First-principles data

- Ru(0001) slab with an ordered (2×2) overlayer of O adatoms in threefold hcp positions (¼ monolayer), surface Ru atom (bonded to H, O and 9 Ru; 1.1 Å below the adsorbate-free surface's top heavy atom; one of 3 alike) beside reacted SiH(NMe2)3 (split into C6H18N3Si (on O) and H (on Ru)), θ = 0.99 nm⁻²: r2SCAN+rVV10 (remark: other products may be lower) d(Ru–H) 1.89 Å, d(Ru–O) 2.01 Å, minimum bond distance r_min(Ru–Ru) 2.57 Å, largest bond length d(Ru–Ru) 2.83 Å